Cl4 H1 Rb5 (space group Immm, no. 71) | HSE06 | calculated smallest direct band-gap energy E_g,dir 4.90 eV | calculated band gap including spin-orbit coupling 4.44 eV
As2 O13 Pb8 (space group C2/m, no. 12) | r2SCAN | calculated smallest direct band-gap energy E_g,dir 2.79 eV | calculated band gap including spin-orbit coupling 2.46 eV
Cr1 Cs2 Te4 Zn2 (space group C2/m, no. 12) | HSE06 | calculated smallest direct band-gap energy E_g,dir 2.43 eV | calculated band gap including spin-orbit coupling 2.26 eV
I4 In1 Na1 (space group P21/c, no. 14) | r²SCAN+rVV10 | calculated smallest direct band-gap energy E_g,dir 2.71 eV | calculated band gap including spin-orbit coupling 2.45 eV
K3NaU2Te6 (space group C2/m) | HSE06 | calculated smallest direct band-gap energy E_g,dir 1.90 eV
Br6 Li1 Nb1 Rb1 (space group P-31c, no. 163) | HSE06 | calculated smallest direct band-gap energy E_g,dir 1.57 eV
Ag3 Se3 Y1 (space group P-31m, no. 162) | HSE06 | calculated smallest direct band-gap energy E_g,dir 1.54 eV | calculated band gap including spin-orbit coupling 1.41 eV | calculated spin-orbit-corrected direct band-gap energy 1.41 eV
As1 Ba2 Bi1 Ca2 O1 (space group I4mm, no. 107) | HSE06 | calculated smallest direct band-gap energy E_g,dir 0.90 eV | calculated band gap including spin-orbit coupling 0.39 eV | calculated spin-orbit-corrected direct band-gap energy 0.39 eV